* SiH2I2* → SiH2I* + I* step on a CoSi(100) slab with Co/Si termination and 1.3 iPr-amd per nm² already adsorbed, 1.56 nm² cell, iPr-amd: N,N'-diisopropylacetamidinate: harmonic transition-state theory on RPBE//rev-vdW-DF2 log10 of the forward rate coefficient in s⁻¹ at 200 °C 6.8, log10 of the forward rate coefficient in s⁻¹ at 300 °C 7.9, log10 of the forward rate coefficient in s⁻¹ at 400 °C 8.7, log₁₀(k_−1/s⁻¹), reverse step, per site with θ = 1 for each reacting adsorbate, T = 300 °C -0.8, log10(s_r) at 300 °C, with s_r the reactive sticking coefficient without blocking by the layer -8.3